Simulation summary

the product complex of the gas-phase silylation Cu(iPr-amd) + SiH4 → Cu(SiH3) + HiPr-amd, singlet; HiPr-amd: N,N'-diisopropylacetamidine, iPr-amd: N,N'-diisopropylacetamidinate by ωB97X-D3(BJ) → H-N distance (bond that the reaction forms) 1.01 Å, H-N Mayer bond order (bond that the reaction forms) 0.98
4H-SiC (P63mc, No. 186), hafnium-for-silicon substitution (Hf_Si), 4H polytype, charge 0, on the Si site with 4 C at 1.88 to 1.89 Å, atom: C with 3 Si at 1.85 Å and 1 Hf at 2.09 Å, 2.1 Å from the defect by r2SCAN ΔSCF (remark: such values missed their lab check) → core-level C 1s binding-energy shift (relative to the same site in the perfect crystal) -0.62 eV, core-level C 1s binding-energy shift (relative to the mean over C's sites in the perfect crystal) -0.64 eV, initial-state part of the C 1s shift (relative to the same site in the perfect crystal) -0.55 eV, final-state (screening) part of the C 1s shift (relative to the same site in the perfect crystal) -0.07 eV
wurtzite GaN (P63mc, No. 186), sodium-for-gallium substitution (Na_Ga), charge -1, spin 1/2, about Cs symmetry, nucleus: N with 4 Ga at 1.94 to 1.96 Å, 2.93 Å from the atom with the most spin, mean of 2 alike by DD-PBE0 on HSE06 geometries → isotropic ¹⁴N hyperfine coupling a 4.01 MHz, axial ¹⁴N hyperfine coupling b (A∥ = a + 2b) 2.82 MHz, quadrupole coupling eQVzz/h of ¹⁴N 0.16 MHz, net spin on the atom (in its Voronoi cell) 0.050 electrons
β-Ga2O3, lithium-for-gallium substitution paired with an interstitial hydrogen atom (Li_Ga–H_i), charge +1, at a 4-fold site of Ga, Cs symmetry, atom: the defect's H, with 1 O as neighbours by r²SCAN (remark: further local modes may be missing) → single-atom (Einstein) wavenumber (stiffest axis, with all other atoms held) 3551 cm-1, single-atom (Einstein) wavenumber (middle axis, with all other atoms held) 847 cm-1, single-atom (Einstein) wavenumber (softest axis, with all other atoms held) 685 cm-1
bixbyite In2O3 (Ia-3), Hg on In's site, in its lowest form at each charge by HSE06 (remark: the supercell may bias an open shell's anisotropy; not checked against measurements) → lowest principal value of the elastic dipole (positive if it expands the crystal) (charge 0) 2.5 eV, middle principal value of the elastic dipole (positive if it expands the crystal) (charge 0) 5.4 eV, highest principal value of the elastic dipole (positive if it expands the crystal) (charge 0) 6.5 eV
bare tetragonal W2N(001), of the β-Mo2N type, reaction aniline → C6H6N* + H* (by C-H scission, on the surface's metal atoms), 1.46 nm² cell by optB88-vdW//r2SCAN+rVV10 (remark: r2SCAN+rVV10 missed its lab check on barriers; its electronic state is in doubt; the slab has a lower form) → activation barrier (from the adsorbed state) 0.65 eV, transition-state energy (relative to the separated reactants) -2.33 eV
h-BN (monolayer, free-standing), defect: In_N by HSE06 (remark: such sites, shapes and spins missed their lab check) → net spin moment (charge -1) 1 μB, distance from the In atom to its nearest neighbour, B (charge -1) 2.40 Å, Bader charge of the In atom (charge -1) 0.09 e
B in place of one Rh atom 2.2 Å below the Rh(111) surface, B relaxes off the site by BEEF-vdW on rescaled rev-vdW-DF2 geometries (remark: the same calculation in rev-vdW-DF2 missed its lab check on pure metals) → substitution energy (B taken from gaseous BH3 minus 3/2 H2, Rh returned to solid Rh) -0.20 eV, segregation energy (from the like site 4.3 Å deep, negative if this site is favored) -0.54 eV